the aqueous half-reaction [WOF4(H2O)] + e⁻ ⇌ [WOF4(H2O)]⁻ was studied in ωB97M-V/C-PCM//B3LYP-D4 with no outer waters and a literature proton hydration energy (remark: the same calculation in ωB97M-V/SMD missed its lab check), where its E°_red (vs. SHE) equals 0.21 V.
the reaction of Al(CH3)2F with HF to form Al(CH3)F2 and CH4 in the gas phase was studied in CCSD(T)//ωB97X-D3(BJ) (remark: the same calculation in ωB97M-V missed its lab check on activation energies), where its enthalpy of activation at 298 K (singlet pathway, from separated reactants) equals -20.5 kJ/mol.